{"compound": "Mo4GaSe8", "space_group": "F-43m", "system": "(001) surface, 15.2 Å film", "method": "LDA", "total magnetic moment per atom [Bohr magnetons per atom]": 0.00}
{"compound": "(0001) beta-tin nitride surface", "system": "5.2 Å film", "method": "PBEsol", "average nearest-neighbor distance [Å]": 2.011, "slab thickness d between the centres of the outermost atoms [Å]": 4.791, "min. internuclear distance [Å]": 1.940}
{"compound": "ordered In0.25Ga0.75Se0.5S0.5", "space_group": "P3m1", "method": "revTPSS", "remark": "doubtful: it includes the strain energy of another functional's geometry", "In2SeS–Ga2SeS mixing energy (P-6m2 endmembers as reference) [meV atom⁻¹]": 24.14}
{"compound": "Ti2NbRu4Al", "space_group": "R-3m", "system": "Pb_{Al}, 1 in 4", "method": "PBE", "substitution energy E_sub [eV]": 2.81}